Rb2ZnAsH in P21/m, (100) surface, 13.4 Å film by BEEF-vdW -> E_vac − E_VBM 2.63 eV
HfV4W4 in Imm2 by PET-MAD-S 1.6 (machine-learned potential) -> volume 15.4 A^3/atom
Sc8C2O in C2/m, (1 1 0) face, thickness t = 5.6 Å by r2SCAN meta-GGA -> avg. NN distance rNN 2.170 angstrom, separation of the film's two opposite outermost atomic planes 4.430 angstrom, closest atom–atom distance 2.104 angstrom
Li2UN2 in P-3m1, (11-20) face, thickness t = 5.2 Å by PBEsol+SOC (remark: doubtful) -> net spin moment 0.08 μB/atom
Nb2CrPt9 in P4/mmm by PBEsol+DMFT -> largest lasting magnetic moment of any d shell in the paramagnetic regime 4.219 Bohr magnetons, largest instantaneous d-shell moment m_inst 4.322 Bohr magnetons
MgCdS2 in P-4m2, (100) surface, 18.3 Å film by HSE06 hybrid DFT -> calculated band gap 3.07 eV
Sc2In2GaN5 in C2/m, (110) surface, 12.1 Å film by r2SCAN+rVV10 -> E_vac − E_VBM 4.36 eV
orthorhombic platinum monosilicide, substitutional Ga on the Si site, 12.5% Ga-doped by DFT (PBEsol) -> mean density of states in a window of roughly ±0.4 eV centred on EF 0.220 states/eV per atom
AgCu4In in F-43m, neutral Cu-on-Ag antisite, 24-atom cell by r2SCAN meta-GGA -> mean density of states in a window of roughly ±0.4 eV centred on EF 0.339 states/eV per atom
Ga5As2Sb3 in I-4m2, (100) surface, 4.2 Å film by r2SCAN+rVV10 -> surface energy σ 0.60 J/m2
YPtAs in P63/mmc, substitutional Ca on the Y site (site 2 of 2), 25% Ca-doped by DFT (PBEsol) -> mean density of states in a window of roughly ±0.4 eV centred on EF 0.335 states/eV per atom
Hf2Zn in I4/mmm by DFT-LDA (remark: doubtful: it includes the strain energy of another functional's geometry) -> enthalpy of formation -0.15 eV/atom
Ga7PSb6 in P1, neutral missing Ga atom (site 6 of 7), periodic cell with 28 atoms by DFT (PBEsol) -> calculated HOMO-LUMO gap 0.000 eV
BaTiO3 in C2221, Mg substituting for Ba (site 1 of 2), 1 in 6 by r2SCAN meta-GGA -> per-atom volume change ΔV/V0 0.165 %
PdIn6 in P4/mmm, neutral In self-interstitial, 28-atom host supercell, Pd-rich regime by r2SCAN+D3(BJ)-ATM+SOC (remark: doubtful: it includes the strain energy of another functional's geometry) -> E_form 0.72 eV
Ta3Au2 in I4/mmm by DFT (PBEsol) (remark: doubtful: it relaxed to a cell whose proportions differ from the given one's by over 8%) -> elastic stiffness c33 318.4 GPa, elastic stiffness c44 95.68 GPa, Hill-averaged Poisson ratio 0.342, longitudinal sound velocity vl (polycrystalline) 4.202 km/s, S-wave velocity of the polycrystalline material 2.059 km/s, θD from the mean sound velocity 266.5 K
Hg4STe3 in P-4m2, substitutional Ag on the Hg site (next to 4 Te), site fraction 1/16 by Hartree-Fock (remark: doubtful) -> total spin moment ms of the cell 1 Bohr magnetons
MgAg2GeTe4 in I-42m, (1 0 0) face, thickness t = 15.8 Å by r2SCAN meta-GGA -> surface energy σ 0.45 J/m2
RuCoCu2Al6 in P3m1, neutral missing Cu atom (next to 8 Al and 3 Co), periodic cell with 30 atoms by OFR2 -> mean density of states in a window of roughly ±0.4 eV centred on EF 0.387 states/eV per atom
Pt4Sn in I4/m, (1 0 1) face, thickness t = 10.2 Å by vdW-DF2 (remark: doubtful: it includes the strain energy of another functional's geometry) -> surface energy σ 0.84 J/m2
La6CSb2, thin (111)-oriented layer, ≈12-Å-thick layer with the outermost La substituted by Gd, indices in the ordered crystal's lattice basis by DFT (PBEsol) -> calculated band gap 0.00 eV
SrSc4Zn5, thin (110)-oriented layer, ≈7-Å-thick layer with the outermost Sr substituted by Na, indices in the ordered crystal's lattice basis by DFT-LDA -> WF 3.17 eV
Pb2OF2 in P42/nmc, (1 0 0) face, thickness t = 16.3 Å by SCAN+rVV10 -> electron affinity χ 3.26 eV
Sr2Mg6Zn3 in P-62m, (10-10) face, thickness t = 7.4 Å by WC -> calculated band gap 0.00 eV